First-principles data

Within PBEsol on HSE06 geometries, a native N interstitial in alpha-GaN (charge 0, spin 1/2, about Cs symmetry, nucleus: Ga with 4 N at 1.92 to 1.95 Å, 4.56 Å from the atom with the most spin, mean of 2 alike) is found to have a ⁶⁹Ga quadrupolar coupling constant CQ of 5.13 MHz and a Voronoi spin population of the atom of 0.002 electrons.
Ga-site Mg in β-Ga₂O₃ (C2/m) (charge +1, spin 1, on the Ga site with 6 O at a mean 2.00 Å, about C1 symmetry, nucleus: Ga with 4 O at 1.81 to 1.90 Å, 4.58 Å from the atom with the most spin) was studied in HSE06, where its ⁶⁹Ga quadrupolar coupling constant CQ equals 31.3 MHz, its EFG asymmetry parameter η equals 0.56, its Voronoi spin population of the atom equals -0.005 electrons, its net s-electron spin within the atom's projector augmented-wave sphere equals -0.003 electrons, its site-projected net spin of p character (PAW sphere) equals -0.006 electrons and its d-projected spin magnetization within the atom's PAW sphere equals 0.003 electrons.